| Formula | Space group | System | Theory | Result |
|---|---|---|---|---|
| trigonal SrMnFe4O8 | P-31m, No. 162 | - | r²SCAN+U | computed electronic band gap 2.14 eV |
| triclinic BaCo2RuO5 | P1, No. 1 | - | r²SCAN+U | average volume per atom 13.1 Å3/atom |
| tetragonal Nb3Ga2 | P4/mbm, No. 127 | - | DFT (r2SCAN) | density 8.30 g cm⁻³; signed distance to the hull of all other phases (positive above) -34 meV/atom; atomisation energy per atom 5.44 eV atom⁻¹; total DOS at the Fermi energy 0.37 per eV per atom |
| Os4Ge3 | Pnma | no spin | DFT (r2SCAN) | average volume per atom 14.0 Å3/atom |
| monoclinic BaMn3S4 | P2/c, No. 13 | - | DFT (r2SCAN) | ΔH_f -1.43 eV atom⁻¹ |
| orthorhombic MgB2C2 | Pnnm, No. 58 | - | r²SCANh | computed electronic band gap 2.17 eV |
| tetragonal Sc5Pd2H6 | I4/mmm, No. 139 | - | DFT (r2SCAN) | average volume per atom 11.7 Å3/atom |
| monoclinic CoSnF4 | C2/c, No. 15 | - | r²SCAN+U+rVV10 | computed minimum vertical gap between the valence and conduction bands 3.37 eV |